Calculated properties

Crystal	Symmetry	System	Theory	Remark	Result
BeZn3SeTe3	Pmm2	-	PBEsol	-	lowest optical phonon at the zone centre (negative if imaginary) 49.24 cm⁻¹; mean electronic relative permittivity 8.363; long-wavelength refractive index (mean over directions) 2.892
VWAuPt	Pmmm	on the lattice of VWRhPt	PBEsol	-	lowest optical phonon at the zone centre (negative if imaginary) 100.8 cm⁻¹
CsO	Cmce	+1.5% uniaxial strain along [010]	GAM	-	lowest optical phonon at the zone centre (negative if imaginary) 30.01 cm⁻¹; mean electronic relative permittivity 3.224; long-wavelength refractive index (mean over directions) 1.796
GdO4V	P4/nbm	-1% uniaxial strain along [110]	r2SCAN	-	lowest optical phonon at the zone centre (negative if imaginary) 104.8 cm⁻¹
AtClH8N2	F-43m	at 3 GPa	r2SCAN	-	lowest optical phonon at the zone centre (negative if imaginary) 98.42 cm⁻¹; mean electronic relative permittivity 3.328; long-wavelength refractive index (mean over directions) 1.824; birefringence (extraordinary less ordinary index) 0.000
Ba2F2MgTe2	P-4m2	-	r2SCAN	-	lowest optical phonon at the zone centre (negative if imaginary) 61.98 cm⁻¹
KBrF2	P63/mmc	on the lattice of RbBrF2	PBEsol	-	lowest optical phonon at the zone centre (negative if imaginary) 17.69 cm⁻¹; mean electronic relative permittivity 2.080; long-wavelength refractive index (mean over directions) 1.442; birefringence (extraordinary less ordinary index) 0.206
BiHNa2	I4mm	-	PBEsol	doubtful: two programs disagree under PBEsol	lowest optical phonon at the zone centre (negative if imaginary) 65.12 cm⁻¹
La3AlC	Pm-3m	on the lattice of La3AlO	MACE-MPA-0 (machine-learned potential)	-	lowest optical phonon at the zone centre (negative if imaginary) -65.55 cm⁻¹
PtSe	R3m	+3% biaxial strain in the (0001) plane, other dimensions held	PET-OMAD-S (machine-learned potential)	-	lowest optical phonon at the zone centre (negative if imaginary) 68.14 cm⁻¹
LiNSeTh	R-3m	+2.25% shear strain between [11-20] and [1-100]	MACE-MPA-0+D3(BJ) (machine-learned potential)	-	lowest optical phonon at the zone centre (negative if imaginary) 82.03 cm⁻¹
HfS4W	P-6m2	-	rVV10	-	lowest optical phonon at the zone centre (negative if imaginary) 19.89 cm⁻¹